{"compound": "TaNi2Pt8", "space_group": "C2/m", "method": "r2SCAN", "local magnetic moment on Ta [Bohr magnetons]": -0.06, "local magnetic moment on Ni [Bohr magnetons]": 0.95}